{"compound": "ordered Si0.5Ge0.25Sn0.25", "space_group": "R3m", "system": "neutral antisite silicon on the germanium sublattice, 28-atom supercell", "method": "PBEsol", "avg. 1NN radial relaxation around the defect (+ outward, − inward) [angstrom]": -0.045, "largest displacement of a host atom [angstrom]": 0.047}
{"compound": "Ga2InO6Sc", "space_group": "R3", "system": "neutral antisite scandium on the indium sublattice, 40-atom supercell", "method": "PBEsol", "avg. 1NN radial relaxation around the defect (+ outward, − inward) [angstrom]": -0.053, "largest displacement of a host atom [angstrom]": 0.071}
{"compound": "ordered Sn0.25Si0.25Ge0.5", "space_group": "P3m1", "system": "neutral tin vacancy, 36-atom supercell", "method": "PBEsol", "avg. 1NN radial relaxation around the defect (+ outward, − inward) [angstrom]": -0.657, "largest displacement of a host atom [angstrom]": 0.760}
{"compound": "GaInO3", "space_group": "P63/mmc", "system": "neutral indium vacancy, 30-atom supercell", "method": "PBE", "avg. 1NN radial relaxation around the defect (+ outward, − inward) [angstrom]": 0.253, "largest displacement of a host atom [angstrom]": 0.254}
{"compound": "trigonal tellurium", "space_group": "P3221", "system": "neutral monovacancy, 27-atom supercell", "method": "PBEsol", "remark": "doubtful", "avg. 1NN radial relaxation around the defect (+ outward, − inward) [angstrom]": -0.610}
{"compound": "CoNi3Si8", "space_group": "Cmmm", "system": "neutral silicon vacancy (next to 2 Co, 2 Ni and 6 Si), 24-atom supercell", "method": "PBEsol", "avg. 1NN radial relaxation around the defect (+ outward, − inward) [angstrom]": -0.009, "largest displacement of a host atom [angstrom]": 0.062}
{"compound": "Mo2S3Se3W", "space_group": "Cm", "system": "neutral sulfur vacancy (site 1 of 3), 27-atom supercell", "method": "PBE+D3(BJ)", "avg. 1NN radial relaxation around the defect (+ outward, − inward) [angstrom]": -0.009, "largest displacement of a host atom [angstrom]": 0.066}
{"compound": "MoSSe", "space_group": "P3m1", "system": "neutral S vacancy (site 4 of 4), 36-atom cell", "method": "PBE+D3(BJ)", "avg. 1NN radial relaxation around the defect (+ outward, − inward) [angstrom]": 0.006, "largest displacement of a host atom [angstrom]": 0.087}